rev-vdW-DF2 run on Hf4TeS3H4Br4 [R3m] finished: formation enthalpy = -1.3 eV atom⁻¹
PET-OMat-S (machine-learned potential) run on CaInN [P4/nmm] finished: formation enthalpy = -0.6 eV atom⁻¹
r2SCAN meta-GGA run on KTlCl2 [Fm-3m] finished: formation enthalpy = -1.7 eV atom⁻¹
r2SCAN meta-GGA run on MnCoFePt5Pd2Ni2 [Pm] finished: formation enthalpy = -0.2 eV atom⁻¹
PET-MAD-S 1.6 (machine-learned potential) run on La3Au2Si4 [C2/m] finished: formation enthalpy = -0.9 eV atom⁻¹
DFT-LDA run on TaIrGe [Pnma] (remark: doubtful: it includes the strain energy of another functional's geometry) finished: formation enthalpy = -0.5 eV atom⁻¹
TM run on LiScI4 [C2/m], free-standing 2D crystal, 1-layer (remark: doubtful: it includes the strain energy of another functional's geometry) finished: formation enthalpy = -1.5 eV atom⁻¹
HSE06 hybrid DFT run on Ti5Si [Cmmm] (remark: doubtful: it includes the strain energy of another functional's geometry) finished: formation enthalpy = -0.3 eV atom⁻¹